First-principles data

We ran r2SCAN0 on Br-site Cl in orthorhombic BaHOBr [Pnma] (site fraction 1/8) and found that its calculated largest spacing between adjacent energy levels near the Fermi level is 6.834 eV and its calculated highest occupied to lowest unoccupied eigenvalue gap is 6.834 eV. When NiB4O7 [Cmcm] is calculated with DD-r2SCANH (remark: doubtful), the calculated largest spacing between adjacent energy levels near the Fermi level is 6.636 eV. We ran GGA-PBEsol on triclinic Cu<sub>4</sub>P<sub>4</sub>As<sub>7</sub>N [P1] and found that its average volume per atom is 18 Å3/atom. When a neutral Pt vacancy (site 2 of 4) in Hf2Pt9Ga [P4/mmm] (24-atom cell) is calculated with r²SCAN, the density of electronic states g(E) within roughly 0.4 eV on either side of the Fermi level is 0.367 states/eV per atom. We ran DFT-LDA on a neutral Mg self-interstitial in cubic MgInBi [F-43m] (24-atom host supercell) (remark: doubtful) and found that its total magnetic moment per cell is 0.000 μ_B. When hexagonal ZrMo<sub>2</sub>N<sub>3</sub> [P6<sub>3</sub>/mcm] is calculated with DFT-LDA, the density of electronic states g(E) within roughly 0.4 eV on either side of the Fermi level is 0.468 states/eV per atom. We ran r²SCAN on orthorhombic TaNb<sub>3</sub>VN<sub>5</sub> [Amm2] and found that its lattice parameter a is 2.838 Å, its lattice constant b is 2.918 Å and its cell parameter along the c axis is 25.14 Å. We ran r2SCAN+D3(BJ) on Mo3Re2S10 [Cm] and found that its average spacing between adjacent layers is 6.123 Å. When a neutral vacancy on the N sublattice in hexagonal RaThN<sub>2</sub> [P6<sub>3</sub>/mmc] (32-atom host supercell) is calculated with r2SCAN+D3(BJ)-ATM (remark: doubtful), the total magnetic moment per cell is 0.223 μ_B and the max. atomic spin moment m<sub>s</sub> is 0.027 μ_B. When Ir-site Fe in cubic Ca<sub>4</sub>Ir [Pm-3m] (site fraction 1/8) is calculated with r²SCAN (remark: doubtful), the substitution energy is 2.2 eV. We ran r²SCAN on the (10-10) surface of hexagonal La<sub>3</sub>Pt<sub>2</sub>CuIn<sub>3</sub> [P-62m] (slab thickness = 13.3 Å) and found that its ⟨d<sub>NN</sub>⟩ is 2.891 Å, its slab thickness d between the centres of the outermost atoms is 11.92 Å and its minimum atomic pair distance r<sub>min</sub> is 2.736 Å. We ran vdW-DF2 on N-site C in rhombohedral Ba<sub>4</sub>N<sub>2</sub>FBr [R-3m] (site fraction 1/8) and found that its total magnetic moment per cell is 1 μ_B and its max. atomic spin moment m<sub>s</sub> is 0.305 μ_B. When Mg-site Bi (site 2 of 3) in monoclinic Mg<sub>3</sub>Cd<sub>3</sub>SSe<sub>5</sub> [Cm] (site fraction 1/9) is calculated with MACE-MPA-0 (machine-learned potential), the substitution energy is 2.7 eV. When a neutral vacancy on the Br sublattice in a sheet of BiSeBr (36-atom host supercell) is calculated with GGA-PBEsol (remark: doubtful), the ionization energy is 5.0 eV. When the (110) surface of cubic CoFe [Pm-3m] (slab thickness = 4.0 Å) is calculated with HSE (remark: doubtful), the workfunction is 4.8 eV. When orthorhombic RbHg<sub>2</sub>InTe<sub>4</sub> [I222] is calculated with mTASK (remark: doubtful), the hole effective mass (harmonic mean over directions) is 1.350 m₀.